We ran PET-OMAD-S (machine-learned potential) on BaSrAsI in R3m and found that its lowest optical phonon frequency at Γ (imaginary shown as negative) is 54.12 cm-1.

We ran GFN1-xTB (tight binding) on GeSi3 in P-4m2 (+3.6% biaxial strain in the (100) plane) and found that its lowest optical phonon frequency at Γ (imaginary shown as negative) is 109.0 cm-1.